{"formula": "VSi2", "sg": "P6222, #180", "case": "interstitial carbon", "xc": "RPBE", "remark": "not checked against measurements", "formation energy above that of the most favorable C site, at the Si-rich extreme where the formation energy of a native defect falls to zero [eV]": 0.84}
{"formula": "TiSi", "sg": "Pnma", "case": "interstitial C next to a vacancy of Ti", "xc": "RPBE", "remark": "not checked against measurements; only metastable, as the same atoms are lower as a pair", "formation energy above that of the most favorable C site, at the Ti-rich extreme where the formation energy of a native defect falls to zero [eV]": 4.95, "formation energy above that of the most favorable C site, at the Si-rich extreme where the formation energy of a native defect falls to zero [eV]": 0.24, "relative formation energy of C (most stable site = 0) at chemical potentials midway between the two limits [eV]": 1.75}